At the HLE17 level, Ba2ZrTiN4 [I-4] shows a direction-averaged hole mass mh (harmonic mean) of 0.943 m₀.